According to PBE+D3(BJ), SnPtTe4 (C2/m) has a ρ$_{calc}$ of 8.365 g/cc, an average distance from each atom to its closest neighbor of 2.772 Å, a length of lattice vector a of 13.00 Å, a unit cell dimension b of 4.146 Å, a cell parameter along the c axis of 7.223 Å and a lattice angle β of the conventional cell of 122.8 °.
At the GGA-PBEsol level, Cs2YAgCl6 (Fm-3m) (+2% biaxial strain in the (001) plane) shows a ρ$_{calc}$ of 3.724 g/cc, an average distance from each atom to its closest neighbor of 2.830 Å, a shortest Cl nearest-neighbour distance of 2.581 Å, a longest Cl bond length in the first coordination shell of 2.770 Å and a perpendicular strain ε$_⊥$ along the (001) normal of -1.875 %.